We ran r2SCAN on a (001)-oriented intermetallic SrAg$_6$Sn$_2$ surface in P4/mmm and found that its surface energy is 0.73 J/m². We ran r2SCAN on a (010)-oriented LiCuCO$_3$ surface in Ibca and found that its surface energy is 0.19 J/m². When the (01-18) surface of Zr3TiN4 in R-3m is calculated with r2SCAN, the surface energy is 1.51 J/m². When a (201)-oriented intermetallic CaAuGa surface in Pnma is calculated with PBEsol, the surface energy is 0.95 J/m². When the (001) surface of BiCuO2 in P21/m is calculated with r2SCAN+rVV10, the surface energy is 0.34 J/m². We ran r2SCAN+rVV10 on a (110)-oriented Ga$_4$As$_3$P surface in P$\bar{4}$3m and found that its surface energy is 0.90 J/m². We ran r2SCAN on a (001)-oriented intermetallic Ti$_4$Cd$_3$ surface in I4/mmm and found that its surface energy is 1.41 J/m². When a (100)-oriented surface of calcium nickel germanide CaNiGe$_2$ in Cmcm (NM calculation) is calculated with r2SCAN, the surface energy is 1.05 J/m². When a (001)-oriented surface of palladium indium antimonide Pd$_8$In$_2$Sb in P4/mmm is calculated with r2SCAN, the surface energy is 1.47 J/m². We ran r2SCAN on a (110)-oriented intermetallic HfZrFe$_4$ surface in F$\bar{4}$3m and found that its surface energy is 2.59 J/m². When a (013)-oriented intermetallic HfTaRe surface in Imma is calculated with r2SCAN, the surface energy is 3.04 J/m². We ran r2SCAN on a (113)-oriented surface of gallium titanium tantalum oxide GaTiTaO$_6$ in Pna2$_1$ and found that its surface energy is 1.30 J/m². We ran r2SCAN on a (01$\bar{1}$)-oriented Ag$_2$AsSe$_3$ surface in P$\bar{1}$ (remark: perhaps lowered by a distortion) and found that its surface energy is 0.15 J/m². When the (112) surface of Fe7Ge in I4/mmm is calculated with r2SCAN, the surface energy is 2.10 J/m². When a (10$\bar{1}$0)-oriented V$_2$SnC MAX phase surface in P6$_3$/mmc is calculated with r2SCAN (remark: perhaps lowered by a distortion), the surface energy is 1.50 J/m². We ran r2SCAN on a (001)-oriented intermetallic Zr$_2$Pd$_2$Au surface in Cmcm (remark: perhaps lowered by a distortion) and found that its surface energy is 1.53 J/m².